Computed values

With PBEsol ΔSCF on r2SCAN+rVV10 geometries, we obtain for a C atom (in C8H25N4Zr; bonded to 3 H and N; one of 8 alike) of reacted Zr(NMe2)4 (turned into C8H25N4Zr (with H from the slab, on O)) on α-quartz SiO2(0001) with 9.7 geminal silanols per nm² (coverage 0.70 per nm²) (remark: not checked against measurements; other products may be lower) a shift in C 1s binding energy from C bonded to 3 H and N in gas-phase Zr(NMe2)4 (mean over 8 atoms) of -0.24 eV.
With HSE06 ΔSCF on r2SCAN+rVV10 geometries, we obtain for a C atom (in a molecule with no bond to the surface; bonded to 3 H and C; one of 4 alike) of intact adsorbed Zr(NEtMe)4 on NH$_{2}$/NH-terminated β-Si$_{3}$N$_{4}$(0001) with 6.0 NH$_{2}$ nm⁻² and 6.0 NH nm⁻² (coverage = 0.67/nm2) (remark: not checked against measurements) a C 1s binding energy shift vs. C bonded to 3 H and C in gas-phase TEMAZ of -0.80 eV.
Calculations on a C atom (bonded to H, 2 C and Ru, and to Hf of the surface; one of 2 alike) of intact adsorbed RuCp2 on bare monoclinic HfO2(001) (coverage 0.95 per nm²) with r2SCAN ΔSCF on r2SCAN+rVV10 geometries (remark: not checked against measurements; the surface is metastable, as it has a lower form; a bond of the surface opens) yield a core-level C 1s binding-energy shift (relative to C bonded to H, 2 C and Ru in gaseous RuCp2) of 0.64 eV, an initial-state part of the C 1s shift (relative to C bonded to H, 2 C and Ru in gaseous RuCp2) of 1.79 eV and a final-state (screening) part of the C 1s shift (relative to C bonded to H, 2 C and Ru in gaseous RuCp2) of -1.15 eV.